Simulation summary

Formula	Symmetry	Theory	Largest long-lived d-shell local moment in the paramagnetic state [Bohr magnetons]	Largest instantaneous d-shell moment m_inst [Bohr magnetons]	Mass enhancement m*/m
TaVB2	Pm	PBEsol+DMFT	0.039	1.752	1.123